First-principles data

| compound | space group | method | result |
|---|---|---|---|
| La₂Rh₄GeAs₃ | P-4m2, no. 115 | r²SCAN | DOS at EF 0.58 per eV per atom |
| K₂MgThTe₄ | P2/m, no. 10 | r2SCAN+rVV10 | 3p orbital population per K atom (occupied states) 6.0; mean energy of the filled potassium 3p states measured from the valence band edge -13.62 eV; 6d orbital population per Th atom (occupied states) 2.4; 5f orbital population per Th atom (occupied states) 0.6; mean energy of the filled thorium 5f states measured from the valence band edge -0.92 eV; 5s orbital population per Te atom (occupied states) 1.8 |
| Rb₂Mg₅Pb₃ | I4/mmm, no. 139 | r²SCAN | interband ε2 at 3 eV 20; interband ε2 at 5 eV 1.6 |
| Na₂LiVBr₆ | R3, no. 146 | HSE | calculated band gap Eg 2.62 eV |